compound; space group; functional; hole mass (harmonic mean over directions) [m_e]
monoclinic C2HgN2Te2; No. 14; LDA; 1.004